LuMn4Si3 [Cmcm, no. 63] was studied in DFT-r2SCAN (remark: the magnetic order is undecided), where its net magnetic moment equals 1.27 μB/atom. CdFe2Te4 [I-42m] was studied in DFT-r2SCAN, where its largest atomic moment equals 3.44 μB, its magnetisation equals 0.00 T and its lead of parallel spins over the best other order equals -390 meV per magnetic atom. Within DFT-r2SCAN, a Fe4NiPd3(100) slab [I4/mmm, no. 139] is found to have a surface energy of 2.04 J/m2. Within DFT-r2SCAN, Sc2Co3Ni5 [R-3m] is found to have a density of 7.24 g/cm³, an energy above competing phases of 54 meV/atom, a cohesive energy of 4.80 eV/atom and a states at Fermi level of 0.75 per eV per atom. BeB2C2 [Pm, no. 6] was studied in DFT-r2SCAN, where its density equals 2.29 g/cm³, its energy above competing phases equals 29 meV/atom and its cohesive energy equals 6.41 eV/atom. Within DFT-r2SCAN, CaNdNi6 [R3m] (remark: 4f moments left out; the magnetic order is undecided) is found to have a net magnetic moment of 0.19 μB/atom. Y2CuMnO5 [Pmn21] was studied in r²SCAN+U, where its shear modulus equals 44 GPa and its Young's modulus equals 120 GPa. Ti6Cr6SnGe5 [P21/m, no. 11] was studied in DFT-r2SCAN, where its bulk modulus equals 111 GPa. Within DFT-r2SCAN, alpha-tellurium dioxide is found to have a formation energy of -1.06 eV/atom. As measured, it has a formation enthalpy of -77.69 kcal/mol (298 K). V6CoNi [Pm-3, no. 200] (double counting: fixed, bands: r2scan, kelvin: 600) was studied in r²SCAN+DMFT at 600 K with a fixed double counting, paramagnetic, where its paramagnet's gap by DMFT equals 0.0 eV, its mass enhancement by DMFT equals 1.30, its electronic heat capacity coefficient γ by DMFT, per formula unit equals 20.2 mJ/(mol K²), its paramagnet's largest lasting local moment along one axis by DMFT equals 0.16 μB and its largest instantaneous local moment along one axis by DMFT equals 1.84 μB. ZrTiGe2N5 [P2/c, no. 13] was studied in DFT-r2SCAN, where its formation energy equals -0.91 eV/atom. In5BiSe [P-1] was studied in DFT-r2SCAN, where its volume equals 28.1 Å³/atom. Within r²SCAN+U, CaCoO2 [P63mc, no. 186] is found to have a shear modulus of 43 GPa and a Young's modulus of 115 GPa. Mn3CrO2F4 [Ibca, no. 73] was studied in r²SCAN+U, where its calculated least direct gap equals 2.00 eV. BaNi [Cmcm, no. 63] was studied in DFT-r2SCAN, where its density equals 4.86 g/cm³, its cohesive energy equals 3.27 eV/atom and its states at Fermi level equals 0.517 per eV per atom. LaNdMn2As2Te2 [P21/m] was studied in r²SCAN+rVV10, where its volume equals 26.9 Å³/atom.